Computed values

According to r2SCAN on r2SCAN+rVV10 geometries, one H2O molecule in non-crystalline La2Hf2O7 (lowest-energy site in one cell, centered 2.39 Å from the nearest atom of the pristine glass, shortest contact H–O 1.41 Å) (remark: not checked against measurements; a learned potential made the glass; for the intact gas, which may also react with the glass; a lower site may be missing) has an energy of solution from the gas phase (negative if energetically favourable) of -0.30 eV. According to PBEsol on r2SCAN geometries, an extra P atom in amorphous Ru70Ta30 (relaxed from the largest voids, mean over sites) (remark: the same calculation in r2SCAN missed its lab check; a learned potential made the glass; single hops understate the barrier to diffusion) has an energy barrier of the most facile single hop of 1.16 eV. According to r2SCAN ΔSCF on r2SCAN+rVV10 geometries, a B atom (in BCl2; bonded to 2 Cl, and to O of the surface) of the adsorbed product of the step BCl3 → BCl2* + Cl* on clean α-Al2O3(0001) (θ = 0.73 nm⁻²) (remark: its lab check passed, but had no case like this; the product may have lower forms; less sure, as electrons probably drifted into a level that the hole pulls down) has a B 1s binding energy (referenced to the vacuum level of the adsorbate-free surface, calibrated to one measured line) of 199.70 eV. At the r2SCAN+rVV10 level, the band of the O-H stretch of weakly hydrogen-bonded OH bonded to Si (the lower in wavenumber of 2 such; one mode per cell) at the reacting site before the step O-HfI3* + NH3 → O-HfI2(NH2)* + HI (earlier: HfI4 binds at O-H and loses I as HI) on OH-terminated α-cristobalite SiO2(101) with 4.9 single Si-OH groups per nm² (lateral cell size 1.6 nm²) shows an average length of the stretching bonds of 0.969 Å, a bond-parallel Cartesian force constant k∥ between the two bonded atoms of 44.8 eV/Å² and a H···I hydrogen bond distance of 2.60 Å.